Formula	Symmetry	Functional	Remark	Result
WTeS	F4̄3m	r²SCAN	-	wavelength (dip in reflectance) 660 nm; reflectance (dip in reflectance) 23 %
Ni₅GaP₂	Immm	r²SCAN	-	formation energy -0.44 eV per atom
Tl₂AgSbCl₆	P2₁/c	r²SCAN+rVV10	-	nearest neighbours (Sb–Cl) 2.65 Å; nearest neighbours (Ag–Cl) 2.69 Å; nearest neighbours (Tl–Cl) 3.20 Å
K₂ZnNiF₆	Fm3̄m	r²SCAN+U	-	nearest neighbours (Ni–F) 2.01 Å; nearest neighbours (Zn–F) 2.02 Å; nearest neighbours (K–F) 2.85 Å
CaLa2Y	R-3m	r²SCAN	metallic, and in good metals electrons carry most of the heat	bulk over shear modulus 1.64; longitudinal sound speed 3.12 km/s; transverse sound speed 1.81 km/s; mean sound speed 2.01 km/s; Debye temperature 178 K; minimum lattice thermal conductivity 0.33 W/(m K)
Tl2OsCl6	C2/m	r²SCAN+rVV10	-	electron mass (at 27° from the normal to the ab plane) 3.0 m_e; electron mass (along [10−1]) 3.0 m_e; electron mass (along b) 8.2 m_e
Eu₂Sc₂Ge₂O	I4/mmm	r²SCAN	-	states at the Fermi level per eV per atom of its element (Eu 5d) 0.073; states at the Fermi level per eV per atom of its element (Eu 4f) 0.24; states at the Fermi level per eV per atom of its element (Sc 3d) 0.12; states at the Fermi level per eV per atom of its element (Ge 4s) 0.005; states at the Fermi level per eV per atom of its element (Ge 4p) 0.13; states at the Fermi level per eV per atom of its element (O 2p) 0.019
Ac₂NHTe	I4̄m2	r²SCAN	-	mean Bader basin volume (Ac) 25.2 Å³; mean Bader basin volume (N) 18.4 Å³; mean Bader basin volume (H) 9.4 Å³; mean Bader basin volume (Te) 44.2 Å³
C₁₆H₂₀FNO₂	P1	r²SCAN+rVV10 shifted to the HSE06 gap	-	refractive index at 589 nm (at 51° from b) 1.58; refractive index at 589 nm (at 49° from b) 1.74; refractive index at 589 nm (at 35° from a) 1.76
La2Si2O7	P1	r²SCAN	-	elastic constant (C44) 56.7 GPa; elastic constant (C55) 44.0 GPa; elastic constant (C66) 49.9 GPa; elastic constant (C14) -2.8 GPa; elastic constant (C15) -0.5 GPa; elastic constant (C16) -7.3 GPa
LaGaSn	Cc	r²SCAN	-	sunlight absorbed by an opaque piece 47 %; daylight through a 10 nm film 22 %; width of hyperbolic range 0.00 eV; mean interband ε2 from 800 to 2500 nm 36
Tl2BiU3O12	R-3m	HSE	-	calculated band gap 0.73 eV